Task: estimate the r2SCAN ΔSCF on r2SCAN+rVV10 geometries result for a surface Ga atom (bonded to 3 O, and to O of the adsorbate; 1.0 Å below the adsorbate-free surface's top heavy atom) beside adsorbed atomic O on amorphous InGaZnO$_4$ surface at a coverage of 6.9 OH per nm² (0.86 nm⁻² coverage) (remark: its lab check passed, but had no case like this; one small patch, and a learned potential made the glass; the surface is metastable, as it has a lower form; a bond of the surface opens).
Answer: Ga 2p3/2 binding energy shift relative to the substrate peak 0.42 eV, initial-state component of the Ga 2p3/2 binding energy shift with respect to the substrate line -0.09 eV and final-state term of ΔE$_B$(Ga 2p3/2) relative to the substrate peak 0.51 eV

Task: estimate the PBEsol ΔSCF on r2SCAN+rVV10 geometries result for a surface Ga atom (bonded to O and 3 N; 1.7 Å below the surface's top heavy atom; one of 6 alike) of (10$\bar{1}$0)-oriented GaN whose outermost Ga atoms each carry one OH and whose outermost N atoms each carry one H (remark: its lab check passed, but had no case like this).
Answer: Ga 2p3/2 binding energy shift relative to the substrate peak 0.12 eV